With HISS, we obtain for a Zn vacancy with added H near the interface of amorphous Al2O3 on ZnO(11-20) (2.3 Å into the ZnO from interface 1) (remark: one site in one model; the defect moves or rebonds away from this site; the same calculation in HSE06 missed its lab check) a transition level above valence band of ZnO (+3/+2) of 0.23 eV.